Computed values

1. pristine Ru(0001), reaction HfI4 → HfI3* + I* at a full inhibitor layer of acetic acid (bound by AcOH → C2H3O2* + ½ H2; 7.6 per nm²), less one molecule per cell,, A = 1.57 nm² per cell: r²SCAN+rVV10 (remark: not checked against measurements; from a constrained structure, not a true saddle; the top may be a constrained point on the way into the layer) transition-state energy (relative to the separated reactants) -0.04 eV, shift of the transition-state energy by the inhibitor (inhibited less uninhibited surface, each at its best site) 5.54 eV